Computed values

1. Al₂Fe₃Ge₃ (P1̄, triclinic): r2SCAN meta-GGA elastic constant C44 87.2 GPa, elastic constant C55 90.3 GPa, elastic constant C66 87.0 GPa, elastic constant C14 -4.5 GPa, elastic constant C15 5.9 GPa, elastic constant C16 2.9 GPa